Calculated properties

adsorbate-free W(110), surface W atom (bonded to 10 W, and to Si of the adsorbate; level with the adsorbate-free surface's top heavy atom) beside reacted Si2Cl6 (split into ClSi (on W), Cl2Si (on W) and 3 × Cl (on W)), 0.88 nm⁻² coverage | RPBE ΔSCF on r²SCAN+rVV10 geometries (remark: its lab check passed, but had no case like this; other products may be lower) | tungsten 4f7/2 electron binding energy below the Fermi level after calibration against a single experimental peak 31.09 eV | W 4f7/2 core-level shift with respect to the substrate line -0.31 eV